Calculations on rutile titanium(IV) oxide with r2SCAN yield an in-plane (ab) electron effective mass of 1.2 m_e and an electron effective mass along [001] of 0.89 m_e. Measurements on TiO2 (anatase, I41/amd) find an electron mass of 1 m_e (approximate).
With r2SCAN, we obtain for K4PaPu3O12 in I4/mmm an in-plane (ab) electron effective mass of 12 m_e and an electron effective mass along [001] of 1.2 m_e.
With r2SCAN+rVV10, we obtain for Cs2NaMg2H7 in I4/mmm an in-plane (ab) electron effective mass of 0.57 m_e and an electron effective mass along [001] of 1.3 m_e.
With r2SCAN+rVV10, we obtain for RbCmS2 in P63/mmc an in-plane (ab) electron effective mass of 0.63 m_e and an electron effective mass along [001] of 0.77 m_e.
Calculations on C6H6N2O in P2_1/c with r2SCAN+rVV10 yield a m_e* (15° from [10−1]) of 2.9 m_e, an electron effective mass m_e* along the b direction of 5.4 m_e and a m_e* (32° from [101]) of 5.7 m_e.
With r2SCAN+rVV10, we obtain for RbBaAsS4 in P2_1/m an electron effective mass m_e* along the b direction of 0.51 m_e, a m_e* (5° from [10−1]) of 1.2 m_e and an electron eff. mass (24° off the (100) normal) of 2.2 m_e.
With r2SCAN, we obtain for LaCeMn2Sb2O2 in P4mm an in-plane (ab) electron effective mass of 2.5 m_e and an electron effective mass along [001] of 2.8 m_e.
Calculations on Cs2NdGdS4 in P-3m1 with r2SCAN+rVV10 yield an in-plane (ab) electron effective mass of 0.51 m_e and an electron effective mass along [001] of 0.88 m_e.